DFT results

clean α-Al2O3(0001) surface, reaction Al* + GeCl4(g) → [1 Ge in Al's place, with 1 Cl adsorbed]* + AlCl3(g) at a top Al atom (originally bonded to 3 O), 1.37 nm² slab cell by HSE06-D3(BJ)//r2SCAN+rVV10 (remark: not checked against measurements) => ΔE of the conversion reaction -0.36 eV
bare MnO(100), reaction Mn* + WF6(g) → [1 W in Mn's place, with 4 F adsorbed]* + MnF2(g) at a top Mn atom (originally bonded to 5 O), 1.35 nm² cell by rev-vdW-DF2//r2SCAN+rVV10 (remark: not checked against measurements; the new atom lies far from the old one's site) => ΔE of the conversion reaction -1.12 eV
clean (110) facet of rutile-structured GeO2, reaction Ge* + NbF5(g) → [1 Nb in Ge's place, with 1 F adsorbed]* + GeF4(g) at a top Ge atom (originally bonded to 5 O), 1.43 nm² slab cell by HSE06-D3(BJ)//r2SCAN+rVV10 (remark: not checked against measurements; sensitive to the slab's thickness) => ΔE of the conversion reaction -0.47 eV
clean (110) facet of rutile-structured SnO2, reaction Sn* + 2 Al(C2H5)3(g) → [2 Al in Sn's place, with 2 C2H5 adsorbed]* + Sn(C2H5)4(g) at a top Sn atom (originally bonded to 5 O), 1.29 nm² slab cell by rev-vdW-DF2//r2SCAN+rVV10 (remark: not checked against measurements; a state may be metastable; sensitive to the slab's thickness) => ΔE of the conversion reaction -8.00 eV